First-principles data

compound & case & functional & remark & quadrupole coupling C_Q of ⁷¹Ga [MHz] & field-gradient asymmetry η \\
\hline
low-density amorphous structure of InGaZnO4 at 5.53 grams per cubic centimetre & Ga atom (bonded to 4 O; 3.52 Å from the defect) at an O vacancy holding one H (charge -1; as H on metal; the missing O was bonded to 1 In, 1 Ga and 1 Zn; nearest metals Ga at 1.8 Å, Zn at 1.9 Å, In at 2.6 Å, Ga at 2.8 Å and Ga at 3.4 Å) & r2SCAN & such values missed their lab check; a learned potential made the glass; metals trap two of the electrons, and in HSE06 such forms are almost never as stable as charge +1 & -14.0 & 0.41 \\